Computed values

With LDA (VWN), we obtain for scheelite-type uranium orthosilicate a maximum atom-resolved spin moment of 1.738 μ_B.